Simulation summary

* Cu(cyclo[CCHCHCHCH]) adsorbed on Al-terminated θ-CuAl2(001): rev-vdW-DF2 sum of net atomic Bader charges over the adsorbate -1.98 e, ΔΦ (after minus before adsorption) at one adsorbate per 1.46 nm² -0.24 eV, upper end of the adsorbate's harmonic vibrational spectrum 3124 cm⁻¹
* atomic Cl adsorbed on Rh(111) precovered with 6.0 Cl per nm², 1.01 nm² cell: rev-vdW-DF2 sum of net atomic Bader charges over the adsorbate -0.36 e, ΔΦ (after minus before adsorption) 0.20 eV, upper end of the adsorbate's harmonic vibrational spectrum 248 cm⁻¹
* SF6 adsorbed on α-cristobalite SiO2(101) with 2.4 –OSi(CH3)3 and 2.4 –OH per nm², adsorbed without dissociation, 0.61/nm²: r2SCAN+rVV10 (remark: one of several forms of this termination) adsorbate charge state from Bader charge analysis (net charge, electron gain negative) -0.03 e, vacuum level shift ΔE_vac due to adsorption 0.00 eV
* CoCp2 adsorbed on Ir(111), with a quarter layer of O in fcc hollows (2×2), adsorbed without dissociation, 0.98/nm²: r2SCAN+rVV10 adsorbate charge state from Bader charge analysis (net charge, electron gain negative) 0.61 e, change in surface work function due to the adsorbate -2.67 eV, absolute value of the Hirshfeld magnetic moment on the adsorbate 0.00 μ_B
* BH2 on Cl-precovered Mo(110) (5.3 Cl/nm²), A = 1.12 nm²: rev-vdW-DF2 (remark: the layer rearranges into a higher form than its reference, and a lower one may exist) sum of net atomic Bader charges over the adsorbate -0.63 e, ΔΦ (after minus before adsorption) 0.17 eV, upper end of the adsorbate's harmonic vibrational spectrum 2503 cm⁻¹
* adsorbed POCl3 on hydroxylated alpha-Al2O3(0001), 15.3 bridging OH/nm², adsorbed without dissociation, 0.73/nm²: r2SCAN+rVV10 adsorbate charge state from Bader charge analysis (net charge, electron gain negative) 0.00 e, vacuum level shift ΔE_vac due to adsorption -0.08 eV
* HI(ads) on TiN(111) with NH termination, one NH on every next nitrogen lattice site, adsorbed without dissociation, 1.08/nm²: r2SCAN+rVV10 (remark: an idealized termination; at best metastable, as a reacted form is lower in r2SCAN+rVV10) adsorbate charge state from Bader charge analysis (net charge, electron gain negative) -0.05 e, change in surface work function due to the adsorbate 0.58 eV
* Hf(NMe2)4 adsorbed on θ-TaN(0001), with a full layer of NH in the places of the next N, adsorbed without dissociation, 1.12/nm²: r2SCAN+rVV10 (remark: an idealized termination) adsorbate charge state from Bader charge analysis (net charge, electron gain negative) 0.01 e, change in surface work function due to the adsorbate 0.03 eV
* RuCp2 adsorbed on β-Si3N4(0001) with 6.0 NH2 and 6.0 NH per nm², adsorbed without dissociation, 0.67/nm²: r2SCAN+rVV10 adsorbate charge state from Bader charge analysis (net charge, electron gain negative) -0.01 e, vacuum level shift ΔE_vac due to adsorption 0.02 eV
* SiH2Cl on Si-terminated CoSi2(111): rev-vdW-DF2 sum of net atomic Bader charges over the adsorbate -0.05 e, ΔΦ (after minus before adsorption) at one adsorbate per 1.12 nm² 0.32 eV, upper end of the adsorbate's harmonic vibrational spectrum 2093 cm⁻¹
* WF6 adsorbed on Ge(100)-(2×1), with one H on each dimer atom, coverage 0.78 per nm², intact: r2SCAN+rVV10 (remark: the gap nearly closes, so it's sensitive to the cell and method) adsorbate charge state from Bader charge analysis (net charge, electron gain negative) -0.15 e, vacuum level shift ΔE_vac due to adsorption 0.22 eV
* atomic Ru coadsorbed with a pre-existing O adlayer (14.0 atoms nm⁻²) on Al-terminated RuAl(100), A = 1.07 nm²: rev-vdW-DF2 (remark: the surface itself rearranges; an adsorbed atom has sunk below the surface; an adsorbed state may be short-lived; the layer has a lower arrangement that the search missed; may include a further rebuilding of the surface) sum of net atomic Bader charges over the adsorbate 0.01 e, ΔΦ (after minus before adsorption) 0.13 eV, upper end of the adsorbate's harmonic vibrational spectrum 205 cm⁻¹
* GaMe3 adsorbed on bare wurtzite ZnO(10-10), adsorbed without dissociation, 0.75/nm²: r2SCAN+rVV10 (remark: partly dissociated, with a bond stretched by over 18%) adsorbate charge state from Bader charge analysis (net charge, electron gain negative) 0.15 e, vacuum level shift ΔE_vac due to adsorption -0.10 eV
* adsorbed CH3CH(O)CH2NCH2 on the Ni-terminated (100) surface of δ-Ni2Si (axis convention b < a < c): rev-vdW-DF2 sum of net atomic Bader charges over the adsorbate -0.74 e, ΔΦ (after minus before adsorption) at one adsorbate per 1.05 nm² -1.26 eV, upper end of the adsorbate's harmonic vibrational spectrum 3102 cm⁻¹
* SiMe3(NEt2) adsorbed on bare α-MoO3(010), adsorbed without dissociation, 0.77/nm²: r2SCAN+rVV10 (remark: the gap nearly closes, so it's sensitive to the cell and method; at best metastable, as a reacted form is lower in r2SCAN+rVV10) adsorbate charge state from Bader charge analysis (net charge, electron gain negative) 0.56 e, vacuum level shift ΔE_vac due to adsorption -1.62 eV, absolute value of the Hirshfeld magnetic moment on the adsorbate 0.52 μ_B
* HNEt2 adsorbed on a free monolayer of MoS2, adsorbed without dissociation, 0.72/nm²: r2SCAN+rVV10 adsorbate charge state from Bader charge analysis (net charge, electron gain negative) 0.02 e, vacuum level shift ΔE_vac due to adsorption 0.08 eV
* chain-C6 adsorbed on Ru/Si-terminated CsCl-type RuSi(110), chain-C6: a chain of bare carbon atoms: rev-vdW-DF2 sum of net atomic Bader charges over the adsorbate -2.16 e, ΔΦ (after minus before adsorption) at one adsorbate per 0.97 nm² 0.18 eV, upper end of the adsorbate's harmonic vibrational spectrum 1820 cm⁻¹
* CH2C(CH)O_ads on ruthenium (0001): rev-vdW-DF2 sum of net atomic Bader charges over the adsorbate -0.85 e, ΔΦ (after minus before adsorption) at one adsorbate per 1.02 nm² -0.26 eV, upper end of the adsorbate's harmonic vibrational spectrum 3096 cm⁻¹
* adsorbed Co(CH3C(O)CHC(CH2)O) on CoAl(110) with mixed Al/Co termination: rev-vdW-DF2 sum of net atomic Bader charges over the adsorbate -1.35 e, ΔΦ (after minus before adsorption) at one adsorbate per 0.91 nm² -0.47 eV, upper end of the adsorbate's harmonic vibrational spectrum 3085 cm⁻¹
* MeSH adsorbed on Si(100)-(2×1), with one Cl on each dimer atom, adsorbed without dissociation, 0.85/nm²: r2SCAN+rVV10 adsorbate charge state from Bader charge analysis (net charge, electron gain negative) 0.01 e, vacuum level shift ΔE_vac due to adsorption 0.03 eV
* HCOOH adsorbate on a clean NiSi(010) substrate, space group Pnma (No. 62, standard setting), b shortest, adsorbed without dissociation, 0.89/nm²: r2SCAN+rVV10 (remark: the thin slab distorts; the surface is metastable, as it has a lower form) adsorbate charge state from Bader charge analysis (net charge, electron gain negative) -1.45 e, change in surface work function due to the adsorbate -0.24 eV
* AsH3 adsorbed on amorphous HfO2 with 6.7 OH per nm², coverage 0.84 per nm², intact: r2SCAN+rVV10 (remark: one small patch, and a learned potential made the glass) adsorbate charge state from Bader charge analysis (net charge, electron gain negative) 0.04 e, vacuum level shift ΔE_vac due to adsorption -0.12 eV
* Mo/N-terminated β-Mo2N(001) with adsorbed Mo(HF)NF4: rev-vdW-DF2 (remark: some starts fell apart, so it may be short-lived) sum of net atomic Bader charges over the adsorbate -2.32 e, ΔΦ (after minus before adsorption) at one adsorbate per 1.08 nm² 0.18 eV, upper end of the adsorbate's harmonic vibrational spectrum 3454 cm⁻¹
* H2/anatase-TiO2(101), clean surface, adsorbed without dissociation, 0.86/nm²: r2SCAN+rVV10 adsorbate charge state from Bader charge analysis (net charge, electron gain negative) 0.01 e, vacuum level shift ΔE_vac due to adsorption -0.12 eV
* CH3C(CH3)N on Al-terminated Al3Ta(110): rev-vdW-DF2 sum of net atomic Bader charges over the adsorbate -0.99 e, ΔΦ (after minus before adsorption) at one adsorbate per 1.4 nm² -0.53 eV, upper end of the adsorbate's harmonic vibrational spectrum 3015 cm⁻¹
* CHCCH_ads on copper (111): rev-vdW-DF2 sum of net atomic Bader charges over the adsorbate -0.69 e, ΔΦ (after minus before adsorption) at one adsorbate per 0.9 nm² -0.34 eV, upper end of the adsorbate's harmonic vibrational spectrum 3044 cm⁻¹
* NHN_ads on nickel (111): rev-vdW-DF2 sum of net atomic Bader charges over the adsorbate -0.47 e, ΔΦ (after minus before adsorption) at one adsorbate per 0.85 nm² -0.25 eV, upper end of the adsorbate's harmonic vibrational spectrum 3198 cm⁻¹
* CCCCC on Si-terminated Mo3Si(110): rev-vdW-DF2 sum of net atomic Bader charges over the adsorbate -4.15 e, ΔΦ (after minus before adsorption) at one adsorbate per 1.35 nm² 0.06 eV, upper end of the adsorbate's harmonic vibrational spectrum 1566 cm⁻¹
* SiH4 adsorbed on a clean amorphous InGaZnO4 surface, adsorbed without dissociation, 0.86/nm²: r2SCAN+rVV10 (remark: one small patch, and a learned potential made the glass; at best metastable, as a reacted form is lower in r2SCAN+rVV10) adsorbate charge state from Bader charge analysis (net charge, electron gain negative) 0.09 e, vacuum level shift ΔE_vac due to adsorption -0.46 eV
* atomic P adsorbed on Si-terminated MnP-type RhSi(011) (axes b < a < c): rev-vdW-DF2 sum of net atomic Bader charges over the adsorbate -0.65 e, ΔΦ (after minus before adsorption) at one adsorbate per 1.58 nm² 0.05 eV, upper end of the adsorbate's harmonic vibrational spectrum 311 cm⁻¹
* Co(acac)3 adsorbed on Co/Si-terminated CoSi(100) precovered with 15.4 Si per nm², 1.56 nm² cell, acac: acetylacetonate: rev-vdW-DF2 (remark: the surface itself rearranges; the layer is metastable) sum of net atomic Bader charges over the adsorbate -2.96 e, ΔΦ (after minus before adsorption) -1.22 eV, upper end of the adsorbate's harmonic vibrational spectrum 3119 cm⁻¹
* NH3 on the GaN(0001) surface with 3/4 ML OH and 1/4 ML H2O on the top Ga atoms, adsorbed without dissociation, 0.95/nm²: r2SCAN+rVV10 (remark: the slab has an unscreened polarization field; the surface is metastable, as it has a lower form; at best metastable, as a reacted form is lower in r2SCAN+rVV10) adsorbate charge state from Bader charge analysis (net charge, electron gain negative) 0.06 e, vacuum level shift ΔE_vac due to adsorption -0.25 eV